First-principles data

Within r2SCAN, RuN2 [Pnnm] is found to have an average QTAIM charge of Ru of 1.22 e and an average QTAIM charge of N of -0.61 e.
Within r2SCAN, SrNi2Sn2 [C2/m] is found to have an average QTAIM charge of Sr of 1.40 e, an average QTAIM charge of Ni of -0.50 e and an average QTAIM charge of Sn of -0.20 e.
Within r2SCAN+rVV10, CsCeBeSe4 [P21/m] is found to have an average QTAIM charge of Cs of 0.80 e, an average QTAIM charge of Ce of 1.85 e, an average QTAIM charge of Be of 1.62 e and an average QTAIM charge of Se of -1.07 e.
Within r2SCAN, NpNi4Hg [F-43m] is found to have an average QTAIM charge of Np of 1.40 e, an average QTAIM charge of Ni of -0.27 e and an average QTAIM charge of Hg of -0.32 e.
Zn2BeWN4 [Pmn21] was studied in r2SCAN, where its average QTAIM charge of Zn equals 1.14 e, its average QTAIM charge of Be equals 1.74 e, its average QTAIM charge of W equals 2.49 e and its average QTAIM charge of N equals -1.63 e.
Ag5Sc2F12 [C2/m] was studied in r2SCAN, where its average QTAIM charge of Ag equals 0.88 e, its average QTAIM charge of Sc equals 2.26 e and its average QTAIM charge of F equals -0.74 e.
Ag3Fe(CN)6 [P-31m] was studied in r2SCAN, where its average QTAIM charge of Ag equals 0.65 e, its average QTAIM charge of Fe equals 1.23 e, its average QTAIM charge of C equals 0.90 e and its average QTAIM charge of N equals -1.43 e.
CsZnInI4 [P21/m] was studied in r2SCAN+rVV10, where its average QTAIM charge of Cs equals 0.84 e, its average QTAIM charge of Zn equals 0.79 e, its average QTAIM charge of In equals 0.67 e and its average QTAIM charge of I equals -0.58 e.
Ag2Au2Ga3 [C2/m] was studied in r2SCAN, where its average QTAIM charge of Ag equals 0.11 e, its average QTAIM charge of Au equals -0.83 e and its average QTAIM charge of Ga equals 0.48 e.
Pb3In2Cl8 [C2/m] was studied in r2SCAN+rVV10, where its average QTAIM charge of Pb equals 1.32 e, its average QTAIM charge of In equals 0.82 e and its average QTAIM charge of Cl equals -0.70 e.
Within r2SCAN, LaScNi2 [R-3m] is found to have an average QTAIM charge of La of 1.24 e, an average QTAIM charge of Sc of 1.34 e and an average QTAIM charge of Ni of -1.29 e.
Within r2SCAN, Pd7Cu2Ag3 [Fmmm] is found to have an average QTAIM charge of Pd of -0.13 e, an average QTAIM charge of Cu of 0.29 e and an average QTAIM charge of Ag of 0.11 e.
Mn2GaV2Se8 [Imm2] was studied in r2SCAN, where its average QTAIM charge of Mn equals 1.18 e, its average QTAIM charge of Ga equals 1.08 e, its average QTAIM charge of V equals 1.39 e and its average QTAIM charge of Se equals -0.78 e.
CaAg2SiSe4 [I222] was studied in r2SCAN+rVV10, where its average QTAIM charge of Ag equals 0.32 e, its average QTAIM charge of Ca equals 1.56 e, its average QTAIM charge of Si equals 2.22 e and its average QTAIM charge of Se equals -1.10 e.
BiCu2O2(AsO4) [Pnma] was studied in r2SCAN+U, where its average QTAIM charge of Bi equals 2.00 e, its average QTAIM charge of Cu equals 1.23 e, its average QTAIM charge of As equals 2.81 e and its average QTAIM charge of O equals -1.21 e.
Within r2SCAN+U, Mn6OF11 [C2] is found to have an average QTAIM charge of Mn of 1.71 e, an average QTAIM charge of O of -1.20 e and an average QTAIM charge of F of -0.82 e.
Fr2MnV2O6Br2 [Cmm2] was studied in r2SCAN+U, where its average QTAIM charge of Fr equals 0.90 e, its average QTAIM charge of Mn equals 1.48 e, its average QTAIM charge of V equals 2.27 e, its average QTAIM charge of O equals -1.05 e and its average QTAIM charge of Br equals -0.76 e.
Within r2SCAN, Ti4In2CN [P-3m1] is found to have an average QTAIM charge of Ti of 1.45 e, an average QTAIM charge of In of -0.85 e, an average QTAIM charge of C of -2.12 e and an average QTAIM charge of N of -1.97 e.
FeRh5Ga6 [Immm] was studied in r2SCAN, where its average QTAIM charge of Fe equals -0.02 e, its average QTAIM charge of Rh equals -0.69 e and its average QTAIM charge of Ga equals 0.58 e.
ScAu8 [I4/mmm] was studied in r2SCAN, where its average QTAIM charge of Sc equals 1.76 e and its average QTAIM charge of Au equals -0.22 e.
Y5O4(TeO3)2Cl3 [C2/m] was studied in r2SCAN, where its average QTAIM charge of Y equals 2.26 e, its average QTAIM charge of Te equals 2.38 e, its average QTAIM charge of Cl equals -0.78 e and its average QTAIM charge of O equals -1.37 e.
Er4OsBr4 [C2/c] was studied in r2SCAN+rVV10, where its average QTAIM charge of Er equals 1.55 e, its average QTAIM charge of Os equals -3.02 e and its average QTAIM charge of Br equals -0.79 e.
Within r2SCAN+rVV10, C32H30N4O4 [P-1] is found to have an average QTAIM charge of C of 0.21 e, an average QTAIM charge of H of 0.10 e, an average QTAIM charge of O of -1.14 e and an average QTAIM charge of N of -1.31 e.
Ca2AlMoO6 [P21/c] was studied in r2SCAN+U, where its average QTAIM charge of Ca equals 1.60 e, its average QTAIM charge of Al equals 2.60 e, its average QTAIM charge of Mo equals 2.64 e and its average QTAIM charge of O equals -1.41 e.